We ran PET-OMat-S (machine-learned potential) on Y4AgHg2In (space group R-3m) and found that its frequency of the lowest Γ-point optical mode (negative values denote imaginary frequencies) is 44.93 1/cm.
When NbP (space group Pnma) (on the lattice of WP) is calculated with DFT-r2SCAN, the DOS near E$_{F}$ (about ±0.2 eV) is 0.295 states/eV per atom.
When CuSnO2 (space group P4mm) is calculated with PBE+D3(BJ), the D$_{calc}$ is 5.829 g/cm^3, the average nearest-neighbor distance ⟨d$_{NN}$⟩ is 2.032 Å, the unit-cell edge length a is 3.847 Å, the cell parameter along the c axis is 4.124 Å and the average nearest-neighbor distance at the 4-coordinate Cu site is 1.955 Å.
When Al1 Ga1 Sb2 (space group R3m) (-3% uniaxial deformation along [11$\bar{2}$0]) is calculated with DFT-PBE, the CBM effective mass is 0.05 m0.